a 52.2°-misoriented bicrystal of CsCl-type NiAl with Ni replaced by Al at the asymmetric Σ75 (3 -4 0)/(2 -11 10) interface (most favorable arrangement found at an antisite density of 1.63 nm⁻²) was studied in r2SCAN meta-GGA (remark: not checked against measurements; a lower structure may exist), where its per-antisite average segregation energy relative to a bulk NiAl substitutional site (negative values favour segregation) equals -1.67 eV.